DFT results

Calculations on orthorhombic LuAlZrO5 (space group #38) (pressure: 6 GPa) with r2SCAN yield an a of 10.38 Å, a b-axis length of 3.817 Å, a unit-cell parameter c of 10.26 Å, a volumetric mass density of 6.103 g/cm³ and an average nearest-neighbor distance of 1.963 Å.
Calculations on trigonal In2AlAsBi2 (space group #156) (pressure: 2 GPa) with PBEsol yield an a of 4.450 Å, a unit-cell parameter c of 10.91 Å, a volumetric mass density of 6.650 g/cm³, an average nearest-neighbor distance of 2.647 Å and a Bi-site bond length averaged over the 4 nearest neighbours of 2.785 Å.
Calculations on monoclinic NbW2Mo2 (space group #8) (ε_biax = +2.4% in the (001) plane) with r2SCAN yield an a of 13.44 Å, a b-axis length of 4.616 Å, a unit-cell parameter c of 2.704 Å, a volumetric mass density of 13.05 g/cm³, an average nearest-neighbor distance of 2.704 Å and a minimum first-shell distance around Nb of 2.704 Å.
Calculations on monoclinic Sn2GeSi (space group #8) with PBEsol yield an a of 5.986 Å, a b-axis length of 5.507 Å, a unit-cell parameter c of 6.028 Å, a volumetric mass density of 6.414 g/cm³, an average nearest-neighbor distance of 2.637 Å and a lattice parameter β (conventional cell) of 118.2 deg.